## 6.25 cat.% Y + 3.12 cat.% Ce co-doped tetragonal HfO2 (P42/nmc) with compensating O vacancies on 1.56% of O sites, stress-free, one quasi-random Hf29Y2CeO63 cell
r²SCAN+rVV10 results
remark: the tetragonal cell is distorted, and is tetragonal only on average
mean bond length of O: 2.149 Å

## Sr-doped tetragonal (P42/nmc) Hf0.25Zr0.75O2 with Sr on 3.12% of cation sites and compensating vacancies on 1.56% of O sites, stress-free, one quasi-random Zr24Hf7SrO63 cell
r²SCAN+rVV10 results
mean bond length of O: 2.152 Å